When hexagonal Ti3C2Sb (P63/mmc) is calculated with DFT (r2SCAN), the G-modulus is 97.3 GPa, the E-modulus is 245 GPa, the Poisson ratio is 0.26, the mass per unit volume is 6.04 g/cm3, the bulk modulus (K) is 169 GPa and the universal anisotropy index A^U is 0.08.
We ran DFT (r2SCAN) on tetragonal NbV5Rh2 (P-4m2) and found that its ρλ product along the least favorable axis is 14.2 ×10⁻¹⁶ Ω m².
We ran DFT (r2SCAN) on tetragonal Ti12CoAl3 (P4/mmm) and found that its logarithmic volume derivative of the magnetic moment is 6.39 and its bulk modulus (K) is 115 GPa.
When tetragonal LaTiTaGe2 (I-4m2) is calculated with DFT (r2SCAN), the real part of the relative permittivity at 633 nm is 4.7 and the dielectric loss factor ε″ at 633 nm wavelength is 19.